Calculated properties

formula & space group & theory & DOS near EF (about ±0.4 eV) [states/eV per atom] \\
\hline
tetragonal V4W3 & I4/mmm & GGA-PBEsol & 1.004 \\